Calculated properties

the gas-phase dissociative electron attachment e⁻ + CH2FI → CH2I⁻ + F by r2SCAN-D4//ωB97X-D3(BJ) (remark: not checked against measurements) → thermochemical threshold at 0 K 3.53 eV
reaction Ti(N(CH3)2)2Cl2(g) + 11/6 [AlCl3]2(g) + 9/2 H2(g) → Al3Ti(s) + 2/3 AlCl3(g) + 2 CH3NCH2(g) + 11 HCl(g) by ωB97M(2) with measured sublimation enthalpies and rev-vdW-DF2's formation energy of the solid (remark: the same calculation in ωB97M-V missed its lab check) → heat of reaction at 298 K (ΔH) 15.64 eV
InGaZnO₄ (amorphous), O atom (bonded to 2 In and 1 Ga; 3.22 Å from the defect) at interstitial H (charge +1; as a hydroxyl; nearest metals Zn at 2.2 Å, In at 2.5 Å, In at 2.6 Å, Ga at 2.6 Å and In at 2.7 Å) by r²SCAN (remark: not checked against measurements; a learned potential made the glass; without the cell's charged background, about 0.2 eV higher per unit of positive charge; with the core hole its sign may differ) → O 1s binding energy shift in the initial-state approximation, relative to the O mean in the pristine film -0.19 eV, O 1s binding energy shift in the initial-state approximation, relative to the same atom without the defect 0.40 eV
monoclinic HfO2 (space group P21/c), As on O's site, threefold O site, charge -1, As relaxed off the site, no free-carrier scattering, 1e20 defects/cm³, averaged over directions by r2SCAN + T-matrix and Boltzmann transport (remark: this method missed its lab check on dopants that give free carriers; the defect's scattering is probably a little low; the host's anharmonic force constants fit less well than usual) → lattice thermal conductivity at 300 K with a boundary scattering length of 20 nm 4.32 W/(m·K), lattice thermal conductivity at 300 K with a boundary scattering length of 100 nm 6.13 W/(m·K), lattice thermal conductivity at 300 K with a boundary scattering length of 1000 nm 8.30 W/(m·K)
bare TiN(100), reaction Ru(EtCp)2 → C14H17Ru* + H* (by C-H scission, on the surface's metal atoms; Ru(EtCp)2 = bis(ethylcyclopentadienyl)ruthenium) at a full inhibitor layer of hexamethyldisilazane (bound by SiMe3(NHSiMe3) → Si2C6H18N* + ½ H2; 1.7 per nm²), 1.78 nm² cell by r2SCAN+rVV10 (remark: its electronic state is in doubt) → C–H distance of the forming or breaking bond in the activated complex 1.66 Å, H–Ti distance of the forming or breaking bond in the activated complex 1.80 Å, C–Ti distance of the forming or breaking bond in the activated complex 2.24 Å
clean (0001) surface of ruthenium, tetrakis(dimethylamido)hafnium adsorbed on a full inhibitor layer of CF3COOH (bound by CF3COOH → C2O2F3* + ½ H2; 6.3 per nm²), less one molecule per cell,, simulation cell cross-section 1.57 nm² by optB88-vdW//r2SCAN+rVV10 (remark: not checked against measurements; the adsorbed precursor is ionized, so this holds only at about one per cell) → E_ads of the molecule (negative = bound) -1.11 eV
reactant complex of the gas-phase oxidative addition Rh(MeCp) + HCl → RhH(MeCp)Cl, 2S+1 = 3 by r2SCAN-D4//ωB97X-D3(BJ) (remark: not checked against measurements) → relative enthalpy at 298 K (vs. separated reactants) -67.2 kJ mol⁻¹
gas-phase negative ion formation via e⁻ + FeOCl → FeO⁻ + Cl by B2GP-PLYP-D3(BJ)//ωB97X-D3(BJ) (remark: not checked against measurements; a ground state's spin is unsure) → thermochemical threshold at 0 K 2.77 eV
NiSi (space group Pnma, #62), H atoms randomly occupying interstitial sites, c = 3.1/100 per lattice site by r2SCAN on PBEsol geometries → N(EF) 0.25 states/(eV atom)
WCl₅* → WCl₄* + Cl* on the Si-terminated tetragonal WSi₂(112) surface by optB88-vdW//rev-vdW-DF2 (remark: the same calculation in rev-vdW-DF2 missed its lab check; a reactant or product has no intact minimum; further bonds break past the saddle) → energy barrier for the surface reaction from the adsorbed initial state 0.08 eV, saddle-point energy with respect to the gaseous reactant -2.80 eV
clean Si0.5Ge0.5(001)-2×1, strained to the lattice of Si (−2.0%), reaction BH3(g) → BH2* + H* (dissociative adsorption) at the two atoms of one dimer (bare Si and bare Si), 2.36 nm² cell by rev-vdW-DF2//r2SCAN+rVV10 (remark: not checked against measurements; one random arrangement of the alloy) → adsorption energy before reaction (negative if bound) -1.86 eV, E_rxn (product vs. separated reactants) -1.81 eV
F⁺ fragment ion production via e⁻ + ScFCl₂ → ScCl₂ + F⁺ + 2e⁻ in the gas phase by r2SCAN-D4//ωB97X-D3(BJ) (remark: not checked against measurements) → thermochemical threshold at 0 K 24.36 eV
amorphous GaZnO_x (Ga/Zn = 1/2), O atom (neighbours Zn at 1.89 Å (which has 4 O), Zn at 1.98 Å (4 O), Ga at 2.01 Å (4 O), Zn at 2.12 Å (4 O); 2.99 Å from the defect) at an O vacancy (charge +1; the missing O was bonded to 1 Ga and 3 Zn; nearest metals Ga at 2.0 Å, Zn at 2.1 Å, Zn at 2.3 Å, Zn at 2.4 Å and Zn at 3.5 Å) by LAK on r2SCAN geometries (remark: not checked against measurements; a learned potential made the glass; this form is never the stable one in HSE06) → one-third of the trace of the ¹⁷O hyperfine tensor -63.4 MHz, smallest-magnitude principal value of the ¹⁷O hyperfine tensor -55.9 MHz, ¹⁷O hyperfine principal value (intermediate in magnitude) -56.4 MHz, ¹⁷O HFC tensor principal value of greatest magnitude -77.8 MHz
gaseous RuOBr⁺, singlet, cation of: bromooxoruthenium by r2SCAN-D4//ωB97X-D3(BJ) (remark: a ground state's spin is unsure) → E(triplet) − E(singlet) 0.06 eV, electronic energy difference E(quintet) − E(singlet) -0.07 eV
cleavage of the PF₂–Cl bond in gas-phase PF₂Cl by PBE0-D3(BJ)//ωB97X-D3(BJ) (remark: not checked against measurements) → 0 K bond dissociation energy 3.65 eV
theta-CuAl₂, W dopant on a Cu site (WCu) by PBEsol (remark: not checked against measurements) → lowest eigenvalue of the elastic dipole tensor (positive for lattice expansion) 6.1 eV, middle principal value of the elastic dipole tensor Pij (positive = expands the crystal) 6.9 eV, largest principal value of the elastic dipole tensor (positive for lattice expansion) 6.9 eV